the sublimation 1/2 In2(C5H9O2)2(C4H9)4(s) → InC13H27O2(g) (C5H9O2 has SMILES [O-]CC1CCCO1, C4H9 has SMILES [CH2-]C(C)C), molecular crystal, space group P-1, 1 formula unit per primitive cell, hypothetical packing copied from the Al analogue
functional: PBE0-D4//rev-vdW-DF2
remark: the same calculation in rev-vdW-DF2 missed its lab check on differences between like compounds
electronic energy change on sublimation (no vibrational terms): 155.8 kJ mol⁻¹
ΔH_sub(298 K): 151.1 kJ mol⁻¹

sublimation 1/2 In2(C4H11OSi)2(CH2SiMe3)4(s) → InC12H33OSi3(g) (C4H11OSi has SMILES C[Si](C)(C)C[O-], CH2SiMe3 has SMILES C[Si](C)(C)[CH2-]), molecular crystal, sp. gr. P-1, Z(primitive) = 2, assumed isotypic with the Ga analogue
functional: r²SCAN-D4//rev-vdW-DF2
remark: the same calculation in rev-vdW-DF2 missed its lab check on differences between like compounds
electronic energy change on sublimation (no vibrational terms): 181.8 kJ mol⁻¹
ΔH_sub(298 K): 176.9 kJ mol⁻¹

solid Hf(C9H16NO2)2(NEt2)2 (C9H16NO2 has SMILES COCCCN=C(C)C=C(C)[O-]), molecular crystal, sp. gr. C2/c, Z(primitive) = 2, assumed isotypic with the Zr analogue
functional: PBE0-D4//rev-vdW-DF2
remark: the same calculation in rev-vdW-DF2 missed its lab check on differences between like compounds
electronic energy change on sublimation (no vibrational terms): 129.9 kJ mol⁻¹
approximate solid-to-gas enthalpy change at 298 K (static energy change − 2RT): 124.9 kJ mol⁻¹
D4 dispersion correction to the static sublimation energy: 157.3 kJ mol⁻¹

sublimation 1/2 Cd2(C7H14NS2)4(s) → CdC14H28N2S4(g) (C7H14NS2 has SMILES CC(C)N(C(=S)[S-])C(C)C), molecular crystal in the P21/c structure, primitive cell of 2 formula units
functional: PBE0-D4//rev-vdW-DF2
remark: the same calculation in rev-vdW-DF2 missed its lab check on differences between like compounds
electronic energy change on sublimation (no vibrational terms): 167.3 kJ mol⁻¹
ΔH_sub(298 K): 164.0 kJ mol⁻¹